| Compound | System | Method | Remark | Result |
|---|---|---|---|---|
| gaseous Sn(CH2tBu)Cl3 | name: trichloro(neopentyl)tin | binary-encounter-Bethe (BEB) theory on G0W0 levels//ωB97X-D3(BJ) | not checked against measurements | total electron-impact ionization cross section at 12 eV 0.238 Å²; total electron-impact ionization cross section at 15 eV 3.36 Å²; total electron-impact ionization cross section at 20 eV 10.1 Å²; total electron-impact ionization cross section at 30 eV 19.4 Å²; total electron-impact ionization cross section at 50 eV 26.6 Å²; total electron-impact ionization cross section at 70 eV 27.8 Å² |
| gaseous TaO2Br | name: bromodioxotantalum | binary-encounter-Bethe (BEB) theory on Hartree-Fock orbitals with an ωB97M-V threshold | not checked against measurements | total electron-impact ionization cross section at 12 eV 0.101 Å² |
| gaseous PbOF2 | name: difluorooxolead | binary-encounter-Bethe (BEB) theory on Hartree-Fock orbitals with an ωB97M-V threshold | not checked against measurements; too low, as an outer core shell is left out | total electron-impact ionization cross section at 12 eV 0.111 Å²; total electron-impact ionization cross section at 15 eV 0.569 Å²; total electron-impact ionization cross section at 20 eV 1.67 Å²; total electron-impact ionization cross section at 30 eV 3.78 Å² |
| gaseous NiCl2(NH3) | name: amminedichloronickel | binary-encounter-Bethe (BEB) theory on G0W0 levels//ωB97X-D3(BJ) | not checked against measurements | total electron-impact ionization cross section at 12 eV 0.447 Å²; total electron-impact ionization cross section at 15 eV 2.16 Å²; total electron-impact ionization cross section at 20 eV 4.86 Å²; total electron-impact ionization cross section at 30 eV 8.76 Å²; total electron-impact ionization cross section at 50 eV 12.2 Å²; total electron-impact ionization cross section at 70 eV 13.0 Å² |
| gaseous BCl3(NCMe) | name: (acetonitrile)trichloroboron | binary-encounter-Bethe (BEB) theory on G0W0 levels//ωB97X-D3(BJ) | not checked against measurements | total electron-impact ionization cross section at 12 eV 0.767 Å²; total electron-impact ionization cross section at 15 eV 3.14 Å²; total electron-impact ionization cross section at 20 eV 7.39 Å²; total electron-impact ionization cross section at 30 eV 13.5 Å²; total electron-impact ionization cross section at 50 eV 18.3 Å²; total electron-impact ionization cross section at 70 eV 19.1 Å² |
| gaseous NHtBu | name: tert-butylaminyl radical | binary-encounter-Bethe (BEB) theory on Hartree-Fock orbitals with an ωB97M-V threshold | not checked against measurements; its ionization threshold is unsure | total electron-impact ionization cross section at 12 eV 0.173 Å² |